DFT results

Task: estimate the PBEsol result for IrPdGe (P4/nmm) (+2% biaxial strain in the (100) plane) (remark: doubtful).
Answer: strain energy Es 8.606 meV per atom

Task: estimate the PBEsol result for Pu4SeS3 (Pm-3m) (+2.4% biaxial strain in the (001) plane, other dimensions held) (remark: doubtful).
Answer: strain energy Es 16.80 meV per atom

Task: estimate the PBEsol result for YScN2 (C2) (-1% biaxial strain in the (010) plane).
Answer: strain energy Es 3.515 meV per atom and mean in-plane stress σ∥ (positive = tensile) -4.312 GPa

Q: What does PET-OMat-S (machine-learned potential) give for TbMnSb2 (P4/nmm) (+2.4% biaxial strain in the (001) plane, other dimensions held)?
A: The strain energy Es is 12.59 meV per atom and the mean in-plane stress σ∥ (positive = tensile) is 3.267 GPa.

Task: estimate the PET-OMat-S (machine-learned potential) result for NbCr3C4 (Pm-3m) (-3% biaxial strain in the (001) plane).
Answer: strain energy Es 27.02 meV per atom and mean in-plane stress σ∥ (positive = tensile) -17.21 GPa

Q: What does PBEsol give for delafossite LaCuO2 (R-3m) (+1.5% biaxial strain in the (11-20) plane)?
A: The strain energy Es is 4.772 meV per atom and the mean in-plane stress σ∥ (positive = tensile) is 2.854 GPa.

Q: What does SevenNet-0 (machine-learned potential) give for coesite (SiO2) (C2/c) (+2% biaxial strain in the (100) plane)?
A: The strain energy Es is 5.911 meV per atom and the mean in-plane stress σ∥ (positive = tensile) is 4.028 GPa.

Q: What does MACE-MPA-0 (machine-learned potential) give for Ca2Nb2O7 (C2/m) (-2% biaxial strain in the (001) plane)?
A: The strain energy Es is 4.061 meV per atom and the mean in-plane stress σ∥ (positive = tensile) is -1.988 GPa.

Task: estimate the PBEsol result for YAuO2 (P63/mmc) (-0.5% biaxial strain in the (0001) plane).
Answer: strain energy Es 0.554 meV per atom and mean in-plane stress σ∥ (positive = tensile) -0.897 GPa

Task: estimate the r2SCAN result for C3Si (Pmma) (+4.5% biaxial strain in the (001) plane).
Answer: strain energy Es 58.14 meV per atom and mean in-plane stress σ∥ (positive = tensile) 24.06 GPa

Q: What does rev-vdW-DF2 give for PtSSe (P3m1) (-3% biaxial strain in the (0001) plane)?
A: The strain energy Es is 18.81 meV per atom and the mean in-plane stress σ∥ (positive = tensile) is -5.079 GPa.

Q: What does r2SCAN give for D019 Ti3Al (+1% biaxial strain in the (11-20) plane, other dimensions held)?
A: The strain energy Es is 2.898 meV per atom and the mean in-plane stress σ∥ (positive = tensile) is 2.764 GPa.